DFT results

Calculations on rhombohedral ordered Rb₀.₅Li₀.₅ScS₂ in R3̄m with r²SCAN+rVV10 yield a V/N of 20.7 Å³ per atom. Calculations on monoclinic RaThBr₆ in C2/c with r²SCAN+rVV10 yield a V/N of 37.4 Å³ per atom.